| Compound | Symmetry | System | Method | Result |
|---|---|---|---|---|
| Ga₃In₅N₈ | P-4 | Ge incorporated on the Ga sublattice (Ge_{Ga}) (site 2 of 2), 1 in 6 | PBE | length of lattice vector a 4.871 Å; unit cell dimension c 9.637 Å; doped-site bond distance d_avg, averaged over the 4 nearest neighbours 1.923 Å; per-atom volume change ΔV/V0 0.415 % |
| Ti2NP | R-3m | Se substituting for P, 25% Se | PBE | length of lattice vector a 3.200 Å; unit cell dimension c 17.08 Å; doped-site bond distance d_avg, averaged over the 6 nearest neighbours 2.597 Å; per-atom volume change ΔV/V0 1.984 % |
| rhombohedral Sb | R-3m | Pb substituting for Sb, under -1% of biaxial strain in the (0001) plane, 6.25% Pb | PBEsol | length of lattice vector a 4.281 Å; unit cell dimension c 11.22 Å; doped-site bond distance d_avg, averaged over the 6 nearest neighbours 3.128 Å; per-atom volume change ΔV/V0 0.470 % |
| Mo₃WC₄ | P6₃/mmc | S incorporated on the C sublattice (S_{C}) (next to 6 Mo), 1 in 16 | r2SCAN | length of lattice vector a 5.875 Å; unit cell dimension c 5.745 Å; doped-site bond distance d_avg, averaged over the 6 nearest neighbours 2.340 Å; per-atom volume change ΔV/V0 2.195 % |